DFT results

Crystal, Case, Theory, Result
"loss of one H atom from adsorbed H2O to the Ir(111) surface, leaving OH* and H*, at a PF3 precoverage of 2.9 per nm²", simulation cell of 1.03 nm² in the surface plane, rev-vdW-DF2, oxygen-hydrogen distance in the activated complex (bond being broken) 1.46 angstrom; modulus of the imaginary harmonic frequency of the transition structure on a rigid slab 944 cm^-1; net Bader charge of the adsorbate at the transition state -0.19 e; ΔZPE‡ (forward) -0.18 eV
hydrogen-transfer step H2O* + Me-amd* → OH* + HMe-amd* over Co(0001), "HMe-amd: N,N'-dimethylacetamidine, Me-amd: N,N'-dimethylacetamidinate", rev-vdW-DF2, oxygen-hydrogen distance in the activated complex (bond being broken) 1.26 angstrom; length of the forming N-H bond in the transition state 1.24 angstrom; modulus of the imaginary harmonic frequency of the transition structure on a rigid slab 806 cm^-1; net Bader charge of the adsorbate at the transition state -0.71 e; ΔZPE‡ (forward) -0.10 eV
*HCOOH → *HCOO + *H on Mo(321) predosed with fluorine to 10.8 atoms nm⁻², simulation cell of 1.11 nm² in the surface plane, rev-vdW-DF2, oxygen-hydrogen distance in the activated complex (bond being broken) 1.26 angstrom; modulus of the imaginary harmonic frequency of the transition structure on a rigid slab 1204 cm^-1; net Bader charge of the adsorbate at the transition state -0.35 e; ΔZPE‡ (forward) -0.22 eV
elementary step HCOOH* → HCOO* + H* on Rh(111) precovered with 1.3 cyclopentadienyl groups per nm², simulation cell of 1.57 nm² in the surface plane, rev-vdW-DF2, oxygen-hydrogen distance in the activated complex (bond being broken) 1.42 angstrom; modulus of the imaginary harmonic frequency of the transition structure on a rigid slab 831 cm^-1; net Bader charge of the adsorbate at the transition state -0.38 e; ΔZPE‡ (forward) -0.19 eV